First-principles data

## polar orthorhombic (Pca21) ZrO2 with Ba on 6.25% of the cation sites and W on 6.25% of the cation sites, stress-free, one quasi-random Zr28Ba2W2O64 cell, uniform polarization reversal through the tetragonal structure
PBEsol results
remark: not checked against measurements; probably an upper bound; the tetragonal structure is distorted
transition-state energy for polarization switching, relative to the initial polar state: 7.1 meV per formula unit

## magnesium-doped Hf0.5Zr0.5O2 in the polar Pca2_1 phase, Mg on 6.25% of cation sites with compensating V_O on 3.12% of O sites, (001) film at +2% biaxial strain, one quasi-random Hf15Zr15Mg2O62 cell, lowest unconstrained path found for polarization reversal in 32 formula units
PBEsol results
remark: not checked against measurements
transition-state energy for polarization switching, relative to the initial polar state: 19.8 meV per formula unit

## polar orthorhombic (Pca21) ZrO2, (101) film at -1% biaxial strain, uniform polarization reversal with the polar and spacer layers swapping roles
r²SCAN results
remark: not checked against measurements; another path to the same state is lower
transition-state energy for polarization switching, relative to the initial polar state: 45.2 meV per formula unit

## hexagonal wurtzite Al0.75Sc0.25N with a cation-site Ca fraction of 4.17% and an anion-site O fraction of 4.17%, stress-free, one quasi-random Al34Sc12Ca2N46O2 cell, uniform polarization reversal through the layered hexagonal structure
r2SCAN+rVV10 results
remark: not checked against measurements
transition-state energy for polarization switching, relative to the initial polar state: 126.1 meV per formula unit
ΔE(reversed − initial), same dopant site occupancy: 12.7 meV per formula unit
spontaneous polarisation along c, taken as half the switched charge: 111.0 μC/cm2

## GaN (wurtzite), Mg content 8.33% and Hf content 8.33% of cation sites, (0001) film at +2% biaxial strain, one quasi-random Ga40Mg4Hf4N48 cell, uniform polarization reversal through the layered hexagonal structure
r2SCAN+rVV10 results
remark: not checked against measurements
transition-state energy for polarization switching, relative to the initial polar state: 342.7 meV per formula unit
ΔE(reversed − initial), same dopant site occupancy: 2.1 meV per formula unit
spontaneous polarisation along c, taken as half the switched charge: 118.0 μC/cm2

## polar orthorhombic (Pca21) HfO2 with Be on 3.12% of the cation sites and compensating vacancies on 1.56% of the O sites, (001) film at -2% biaxial strain, one quasi-random Hf31BeO63 cell, uniform polarization reversal with the polar and spacer layers swapping roles
PBEsol results
remark: not checked against measurements
transition-state energy for polarization switching, relative to the initial polar state: 56.4 meV per formula unit
ΔE(reversed − initial), same dopant site occupancy: -10.7 meV per formula unit
spontaneous polarisation along c, taken as half the switched charge: 53.2 μC/cm2

## polar orthorhombic (Pca21) Hf0.5Zr0.5O2, (101) film at +1% biaxial strain, one quasi-random Hf16Zr16O64 cell, uniform polarization reversal with oxygen crossing the cation planes, through Pbcm
PBEsol results
remark: not checked against measurements
transition-state energy for polarization switching, relative to the initial polar state: 170.3 meV per formula unit
spontaneous polarisation along c, taken as half the switched charge: 68.2 μC/cm2

## wurtzite Al0.75Sc0.25N:O with 6.25% anion-site substitution and 2.08% of cation sites vacant for charge compensation, (0001) film at +1% biaxial strain, one quasi-random Al35Sc12N45O3 cell, lowest unconstrained path found for polarization reversal in 48 formula units
LDA results
remark: not checked against measurements
transition-state energy for polarization switching, relative to the initial polar state: 62.1 meV per formula unit

## AlN (wurtzite), Ca content 4.17% and Ge content 4.17% of cation sites, stress-free, one quasi-random Al44Ca2Ge2N48 cell, lowest unconstrained path found for polarization reversal in 48 formula units
HSE06 on r2SCAN+rVV10 geometries results
remark: not checked against measurements
transition-state energy for polarization switching, relative to the initial polar state: 84.8 meV per formula unit

## polar o-HfO2 co-doped on the cation sublattice with Mg (3.12%) and Nb (6.25%), stress-free, one quasi-random Hf29Nb2MgO64 cell, lowest unconstrained path found for polarization reversal in 32 formula units
LDA results
remark: not checked against measurements
transition-state energy for polarization switching, relative to the initial polar state: 54.0 meV per formula unit

## wurtzite AlN with Y on 16.7% of the cation sites, with the dopants filling whole columns along c, stress-free, Al40Y8N48 cell, uniform polarization reversal through the layered hexagonal structure
r²SCAN results
remark: not checked against measurements
transition-state energy for polarization switching, relative to the initial polar state: 311.3 meV per formula unit
ΔE(reversed − initial), same dopant site occupancy: -0.1 meV per formula unit

## polar orthorhombic (Pca21) ZrO2 with Mg on 3.12% of the cation sites and Nb on 6.25% of the cation sites, stress-free, one quasi-random Zr29Nb2MgO64 cell, lowest unconstrained path found for polarization reversal in 32 formula units
r²SCAN results
remark: not checked against measurements
transition-state energy for polarization switching, relative to the initial polar state: 29.3 meV per formula unit

## wurtzite Al0.67Sc0.33N with Mg on 4.17% of the cation sites and Hf on 4.17% of the cation sites, stress-free, one quasi-random Al28Sc16Hf2Mg2N48 cell, lowest unconstrained path found for polarization reversal in 48 formula units
r2SCAN+rVV10 results
remark: not checked against measurements; its saddle is one of uniform reversal
transition-state energy for polarization switching, relative to the initial polar state: 45.2 meV per formula unit

## polar orthorhombic (Pca21) ZrO2 with Sc on 6.25% of the cation sites and Cl on 3.12% of the anion sites, stress-free, one quasi-random Zr30Sc2O62Cl2 cell, uniform polarization reversal with oxygen crossing the cation planes, through Pbcm
r2SCAN+rVV10 results
remark: not checked against measurements
transition-state energy for polarization switching, relative to the initial polar state: 107.9 meV per formula unit
ΔE(reversed − initial), same dopant site occupancy: 1.9 meV per formula unit
spontaneous polarisation along c, taken as half the switched charge: 62.4 μC/cm2

## calcium-doped Hf0.25Zr0.75O2 in the polar Pca2_1 phase, Ca on 3.12% of cation sites with compensating V_O on 1.56% of O sites, stress-free, one quasi-random Zr24Hf7CaO63 cell, lowest unconstrained path found for polarization reversal in 32 formula units
r²SCAN results
remark: not checked against measurements
transition-state energy for polarization switching, relative to the initial polar state: 33.9 meV per formula unit

## GaN (wurtzite), Mg content 4.17% and Sn content 4.17% of cation sites, stress-free, one quasi-random Ga44Mg2Sn2N48 cell, uniform polarization reversal through the layered hexagonal structure
LDA results
remark: not checked against measurements
transition-state energy for polarization switching, relative to the initial polar state: 447.0 meV per formula unit
ΔE(reversed − initial), same dopant site occupancy: 0.9 meV per formula unit
spontaneous polarisation along c, taken as half the switched charge: 134.5 μC/cm2